Simulation summary

compound, space group, system, theory, result
Sr4Mg3Al, P4/mmm, "(110) surface, 14.3 Å film", PBEsol, surface formation energy 0.6 J/m²
AgCo₅Cu₂Ni₄, No. 8, -, r2SCAN, theoretical E_g 0.0 eV
Pu2C3-type C₃Gd₂, -, -, PBEsol, density of states N(E) averaged over approximately E_F ± 0.4 eV 0.579 states/eV per atom; spin polarization around the Fermi energy -44.96 %; max. atomic spin moment m_s 6.877 μB
La2Ag3Zn4In, P-4m2, "neutral Ag vacancy (4-fold site), 30-atom cell, from the pure elements", MACE-MPA-0 (machine-learned potential), formation energy 0.9 eV
trirutile-type NiO₆Ta₂, -, "Zn incorporated on the Ta sublattice, 1 out of 8", B3PW91, theoretical largest E_g near the Fermi energy 0.691 eV; theoretical energy of the lowest unoccupied state relative to the highest occupied state 0.000 eV; net spin magnetization integrated over the cell 5 μB; max. atomic spin moment m_s 1.443 μB
ZnCd3Hg2S6, P1, -, r2SCAN, isotropic aggregate V_S 1.804 km/s; Θ_D (elastic) 208.3 K
RbBiH, P-1, -, r2SCAN, V/N 34 A^3/atom
Hf₂S₄Se₂Ta, No. 164, -, r2SCAN+rVV10+SOC, density of states N(E) averaged over approximately E_F ± 0.4 eV 0.256 states/eV per atom